First-principles data

Mn6InGaC2 (Fm-3m)
functional: DFT (LDA)
remark: doubtful: it includes the strain energy of another functional's geometry
ΔE_mix vs. Pm-3m Mn3InC and Pm-3m Mn3GaC: 10.66 meV atom⁻¹